With RPBE//r2SCAN+rVV10, we obtain for initially bare Cu(111), after adsorbing 18.2 N per nm² (0.66 nm² cell) (remark: a rebuilt layer, which a real surface needn't reach; r2SCAN+rVV10 missed its lab check on level shifts) a work function (WF) of 4.55 eV and a Δφ vs. the unmodified surface of -0.11 eV. Calculations on an In atom (neighbours O at 2.10, 2.15, 2.18, 2.27 and 2.33 Å; nearest metal Ga at 2.92 Å; 2.03 Å from the defect) at an O vacancy (charge +1; the missing O was bonded to 2 In and 1 Zn; nearest metals In at 2.0 Å, In at 2.0 Å, Zn at 2.2 Å, Zn at 3.1 Å and Ga at 3.1 Å) in low-density a-InGaZnO₄ model with ρ = 5.24 g·cm⁻³ with LAK on r2SCAN geometries (remark: a learned potential made the glass; this form is never the stable one in HSE06) yield a spin-up minus spin-down s-electron count in the atomic PAW sphere of 0.032 electrons, a p-orbital spin population in the atom's PAW sphere of 0.030 electrons and an on-site d spin population (PAW sphere) of 0.006 electrons.